DFT results

| Formula | Symmetry | System | Functional | Remark | Energy of substitution [eV] |
|---|---|---|---|---|---|
| Ni$_{3}$CuAl$_{6}$ intermetallic | No. 156 | $\mathrm{Zn_{Cu}}$, 1 in 4 | PBEsol | - | 0.6 |
| C$_{2}$SbSc$_{3}$ | No. 194 | $\mathrm{Hf_{Sc}}$ (3-fold site), 1 in 18 | optB88-vdW | doubtful: it includes the strain energy of another functional's geometry | -1.1 |
| AlAs$_{4}$B$_{3}$ | No. 160 | $\mathrm{Te_{As}}$ (site 4 of 4), 1 in 16 | HSE06 | doubtful: it includes the strain energy of another functional's geometry | 2.2 |
| Bi$_{2}$Ge$_{2}$Te$_{5}$ | No. 1 | $\mathrm{Br_{Te}}$ (site 10 of 10), 1 in 20 | PET-OMAD-S (machine-learned potential) | - | -0.5 |
| calcium monophosphide | No. 189 | $\mathrm{As_{P}}$ (site 2 of 2), 1 in 36 | HSE06 | - | 0.0 |
| Hf$_{2}$SeTe$_{5}$Zr | No. 156 | $\mathrm{Ta_{Hf}}$ (next to 6 Te), 1 in 8 | r²SCAN+D3(BJ) | - | 2.0 |
| YSc7N8 | Pmmm | Ti substituting for Sc (site 3 of 4), 1 in 14 | HSE06 | - | 0.7 |
| Sc$_{4}$FeCo$_{3}$ intermetallic | No. 139 | $\mathrm{Ga_{Co}}$ (site 1 of 2), 1 in 12 | r2SCAN | - | -0.6 |
| AsAuN$_{2}$Ti$_{4}$ | No. 187 | $\mathrm{Ge_{As}}$, 1 in 4 | r²SCAN+SOC | - | 0.7 |
| strontium platinum aluminum germanide Sr$_{2}$Pt$_{3}$Al$_{4}$Ge | No. 115 | $\mathrm{Ga_{Ge}}$, 1 in 4 | r2SCAN | doubtful | -0.1 |
| 2H-molybdenum diselenide | - | $\mathrm{Ge_{Mo}}$, 1 in 8 | MACE-MPA-0+D3(BJ) (machine-learned potential) | - | 3.7 |
| TiRuFeGe | F-43m | Si substituting for Ge, 1 in 8 | PET-OMat-S (machine-learned potential) | - | -0.8 |
| double perovskite Ba$_{2}$O$_{6}$SbSc | - | $\mathrm{Sn_{Sb}}$, 1 in 4 | MACE-MPA-0 (machine-learned potential) | - | 0.9 |
| Ag2Cr2SiS6 | C2/m | Br substituting for S (3-fold site), 1 in 18 | HSE06 | not the ground state; doubtful: it includes the strain energy of another functional's geometry | 0.7 |
| barium bismuth niobium oxide Ba$_{2}$BiNbO$_{6}$ | No. 15 | $\mathrm{Zr_{Bi}}$, 1 in 4 | HSE06 | doubtful: it includes the strain energy of another functional's geometry | -6.0 |
| cesium lithium gallium oxide Cs$_{2}$Li$_{3}$GaO$_{4}$ | No. 72 | $\mathrm{Mn_{Li}}$ (site 2 of 2), 1 in 12 | r2SCAN | - | 3.2 |
| PbCdSn2Se4 | P2/m | Br substituting for Se (next to 1 Cd, 2 Pb and 3 Sn), 1 in 16 | r2SCAN | doubtful: the cells may differ in a second way, such as a distortion that only some of them made, so their differences needn't come from the stated change | 0.0 |
| TlSe-type In$_{0.5}$Ga$_{0.5}$Te | No. 140 | $\mathrm{Cd_{Ga}}$, 1 in 8 | r²SCAN+SOC | doubtful: it includes the strain energy of another functional's geometry | 0.2 |
| bismuth thallium fluoride BiTlF$_{6}$ | No. 148 | $\mathrm{Sb_{Bi}}$, 1 in 4 | HSE06 | doubtful: it includes the strain energy of another functional's geometry | 0.6 |
| ordered BaMg$_{2}$Sn$_{1.5}$Ge$_{0.5}$ | No. 21 | $\mathrm{Cd_{Mg}}$ (site 3 of 3), 1 in 12 | SOGGA11 | doubtful: it includes the strain energy of another functional's geometry | 0.4 |
| GeSiN2O | Pc | C substituting for N (site 1 of 4), 1 in 16 | r2SCAN | - | 3.2 |
| SrPdIn intermetallic | No. 62 | $\mathrm{Cd_{Pd}}$, 1 in 8 | r²SCAN+SOC | doubtful: it includes the strain energy of another functional's geometry | 0.9 |
| Ca$_{2}$HgSn intermetallic | No. 225 | $\mathrm{Ag_{Hg}}$, 1 in 8 | rVV10 | doubtful: it includes the strain energy of another functional's geometry | 0.3 |
| germanium(IV) sulfide | No. 122 | vanadium substituting for Ge, 1 in 16 | r²SCAN+rVV10 | - | -1.1 |
| ordered Cs$_{1.5}$Li$_{1.5}$As | No. 166 | $\mathrm{Sn_{As}}$, 1 in 8 | SevenNet-l3i5 (machine-learned potential) | - | 1.5 |
| gadolinium osmium silicide GdOs$_{2}$Si$_{2}$ | No. 139 | $\mathrm{Co_{Os}}$, 1 in 10 | MACE-MPA-0 (machine-learned potential) | - | -0.1 |
| D03 triiron aluminide | - | $\mathrm{As_{Fe}}$ (next to 8 Fe), 1 in 24 | r2SCAN | doubtful | 0.7 |
| AuC$_{2}$Hf$_{4}$S | No. 187 | $\mathrm{N_{C}}$, 1 in 8 | PET-OMAD-S (machine-learned potential) | - | -1.6 |
| ordered Mg$_{0.25}$Cd$_{0.25}$Zn$_{0.5}$O | No. 111 | $\mathrm{Al_{Mg}}$, 1 in 4 | r²SCAN+D3(BJ)-ATM+SOC | doubtful | -0.8 |
| lanthanum cobalt nickel arsenide LaCoNiAs$_{2}$ | No. 67 | $\mathrm{Ga_{As}}$ (4-fold site), 1 in 12 | HSE06 | - | 1.1 |
| yttrium scandium oxide Y$_{3}$ScO$_{6}$ | No. 148 | $\mathrm{Zn_{Sc}}$ (site 1 of 2), 1 in 4 | r²SCAN+D3(BJ) | - | 7.8 |
| YAl6 | P4/nbm | Sr substituting for Y, 1 in 4 | WC | doubtful: it includes the strain energy of another functional's geometry | 0.7 |